Calculated properties

With DFT-r2SCAN, we obtain for the 12 non-hydroxyl O atoms (those within 4 Å of the defect) at interstitial H (charge -1; as a hydroxyl; nearest metals Ga at 2.4 Å, In at 2.6 Å, In at 2.7 Å, Ga at 2.7 Å and Ga at 2.9 Å) in underdense amorphous InGaZnO4 of density 5.53 g/cm³ (remark: not checked against measurements; a learned potential made the glass; metals trap two of the electrons, and in HSE06 such forms are almost never as stable as charge +1; without the cell's charged background, about 0.2 eV higher per unit of positive charge) a mean O 1s binding energy shift in the initial-state approximation, relative to the same atoms without the defect of -0.13 eV.